At the HSE06 level, the Ga_Sn–Ga_Sn pair in rutile SnO₂ (in its lowest form at each charge) (remark: the pair may not be bound; not checked against measurements) shows a transition level above valence band (-1/-2) of 1.43 eV, a pressure coefficient of the transition level's height above the valence band (-1/-2) of 0 meV/GPa and a pressure coefficient of the transition level's depth below the conduction band (-1/-2) of 55 meV/GPa.
At the HSE06 level, the Ruᵢ defect in cubic ordered Ga₀.₂₅Al₀.₇₅P (P4̄3m, No. 215) (an ordered alloy) (remark: a lower state may be missing; less sure for a partly filled d or f shell; this method missed its lab check) shows a transition level above valence band (+2/+1) of 0.73 eV, a transition level below conduction band (+2/+1) of 1.57 eV, a transition level above valence band (+1/0) of 1.30 eV and a transition level below conduction band (+1/0) of 1.01 eV.
At the HSE06 level, the Ag_In defect in wurtzite InN (P6₃mc, No. 186) (remark: an unsure finite-size correction; less sure for a partly filled d or f shell; this method missed its lab check) shows a transition level above valence band (+2/0) of 0.61 eV and a transition level below conduction band (+2/0) of 0.07 eV.
At the HSE06 level, the Sn_Ga–Li_Zn pair in monoclinic Ga1 In1 O4 Zn1 (P2/m, No. 10) (with its cations ordered, net spin 1 μB at charge +1 and 0 μB at charge 0) shows a transition level above valence band (+1/0) of 0.22 eV and a transition level below conduction band (+1/0) of 2.80 eV.
According to DD-RSH-CAM, a vanadium atom occupying a scandium lattice site in bixbyite Sc₂O₃ (on the 24d site with 6 O neighbours at a mean 2.12 Å) (remark: less sure for a partly filled d or f shell; the host's gap may be too wide; this method missed its lab check) has a transition level above valence band (+2/+1) of 1.78 eV, a transition level below conduction band (+2/+1) of 5.50 eV, a transition level above valence band (+1/0) of 2.84 eV, a transition level below conduction band (+1/0) of 4.44 eV, a transition level above valence band (0/-1) of 5.31 eV and a transition level below conduction band (0/-1) of 1.97 eV.
At the dielectric-dependent range-separated hybrid r²SCAN level, Al on W's site beside a vacancy of S in free-standing monolayer 2H-WS2 (remark: a charge is only barely stable; such values missed their lab check) shows a transition level above valence band (-1/-2) of 2.78 eV, a transition level below conduction band (-1/-2) of 0.15 eV and a transition level relative to the vacuum level (-1/-2) of -3.65 eV.
At the HSE06 level, the v_O–Ge_Al pair in α-Al₂O₃ (R3̄c, No. 167) (net spin 0 μB at charge +3 and 1 μB at charge +2, in a metastable form at charge +2) (remark: one charge is never the lowest (negative U); the pair isn't bound at some charges) shows a transition level above valence band (+3/+2) of 2.83 eV and a transition level below conduction band (+3/+2) of 5.28 eV.
According to DD-r²SCAN, the Rh_C defect in diamond (C) (net spin 0 μB at charge +1 and 1 μB at charge 0) has a transition level above valence band (+1/0) of 3.01 eV and a transition level below conduction band (+1/0) of 2.58 eV.
According to r2SCAN, As on Si's site next to C on O's site in alpha-quartz SiO2 (P3221) (net spin 0 μB at charge +1 and 1 μB at charge 0) (remark: it has rearranged away from the named sites; the same atoms are lower as another defect; this method missed its lab check) has a transition level above valence band (+1/0) of 2.09 eV and a transition level below conduction band (+1/0) of 4.52 eV.
According to HSE06 (relaxed in HSE06), the N_O defect in a-In-Ga-Zn-O with a cation ratio of In:Ga:Zn = 4:1:1 (mean over sites) (remark: a learned potential made the glass; not checked against measurements, and a related check on crystals missed) has a transition level above valence band (+1/-1) of 1.78 eV.
At the HSE06 on r²SCAN geometries level, an extra Sn atom in hydrogenated amorphous silicon carbide (SiC:H) with 42% H (mean over cells' lowest sites) (remark: not checked against measurements; the glass is a bond-switching model) shows a transition level above valence band (+2/+1) of 0.39 eV and a transition level above valence band (+1/0) of 0.57 eV.
At the HSE06 level, the Au_Ge defect in rutile GeO₂ (net spin 1 μB at charge 0 and 2 μB at charge -1) shows a transition level above valence band (0/-1) of 2.67 eV and a transition level below conduction band (0/-1) of 1.10 eV.
At the HSE06 level, the Ta_Ga defect in zinc blende GaP (in its lowest form at each charge) (remark: the spin is unsure; not checked against measurements) shows a transition level above valence band (0/-1) of 2.19 eV, a pressure coefficient of the transition level's height above the valence band (0/-1) of -8 meV/GPa and a pressure coefficient of the transition level's depth below the conduction band (0/-1) of -12 meV/GPa.
At the HSE06 level, the Ptᵢ defect in wurtzite BeO (P6₃mc, No. 186) (remark: a lower state may be missing; spin-orbit coupling matters here, and is left out; less sure for a partly filled d or f shell; the host's gap may be too narrow; this method missed its lab check) shows a transition level above valence band (+4/+3) of 1.91 eV, a transition level below conduction band (+4/+3) of 7.65 eV, a transition level above valence band (+3/+2) of 2.22 eV, a transition level below conduction band (+3/+2) of 7.34 eV, a transition level above valence band (+2/+1) of 2.67 eV and a transition level below conduction band (+2/+1) of 6.89 eV.
At the r2SCAN level, the v_Ga–O_As pair in ZB GaAs (net spin 2 μB at charge 0 and 1 μB at charge -1) (remark: this method missed its lab check) shows a transition level above valence band (0/-1) of 0.04 eV and a transition level below conduction band (0/-1) of 0.92 eV.
According to r²SCAN+rVV10 with HSE06 band edges, Pt on Mo's site in 2H-MoSe2 (P63/mmc) (remark: spin-orbit coupling matters here, and is left out; less sure for a partly filled d or f shell; a charge may not be stable) has a transition level above valence band (-1/-2) of 1.24 eV and a transition level below conduction band (-1/-2) of 0.15 eV.